Calculated properties

formula  symmetry  functional  density [g/cm3]  cohesive energy E_c [eV per atom]  density of states at the Fermi level [per eV per atom]  measured
orthorhombic NbP2  #36  r2SCAN  5.28  5.11  0.563  NbP2 (C2/m): density 5.392 g/cm³ (X-ray)